Computed values

When CrNi2 (space group No. 63) is calculated with GGA-PBEsol, the formation energy per atom is -0.04 eV atom⁻¹.
When SrCuZnGa (space group R3m) is calculated with GGA-PBEsol, the DOS near E_F (about ±0.2 eV) is 0.585 states/eV per atom, the average electron speed at the Fermi level is 4.888 10⁵ m/s, the G_VRH is 25.97 GPa, the VRH-averaged elastic modulus E is 67.13 GPa, the elastic stiffness constant C11 is 125.6 GPa and the elastic stiffness constant C12 is 45.44 GPa.
When Mg4Se3O (space group No. 221) is calculated with PET-OMAD-S (machine-learned potential) (remark: doubtful: the cell and its end members may not have kept one structure), the enthalpy of mixing ΔH_mix from the Fm-3m end members MgO and MgSe is 342.0 meV atom⁻¹.
We ran r²SCAN on ordered CdS0.2Se0.6Te0.2 (space group No. 160) (under 4 GPa) and found that its cell volume per atom is 27.4 Å3/atom.